Calculated properties

formula & symmetry & case & functional & computed electronic band gap [eV] \\
\hline
intermetallic Au$_2$Cu$_3$In & P$\bar{6}$2m & - & rSCAN & 0.00 \\
CaBiPO6 & P312 & - & TASK & 2.46 \\
TaNbCN & Pmm2 & on the lattice of TaWCN & PBEsol & 0.00 \\
Sr2MnZnO2Te2 & Cm & - & r2SCANh & 2.68 \\